Q: What does r²SCAN give for AgAlSeS (I2_12_12_1) (remark: doubtful: the cell and its end members may not have kept one structure)?
A: The energy of mixing from AgAlS2 and AgAlSe2 in the I-42d structure is 4.661 meV/atom.